Crystal; Space group; Case; Method; [V(half-Heusler) − V(initial)]/V(initial) [%]; ΔE_g^DFT (initial phase → half-Heusler) [eV]
H1 P1 Th1; P6₃/mmc; type: half-Heusler; the relaxation of a second structure type (LDA); -2.7; -0.44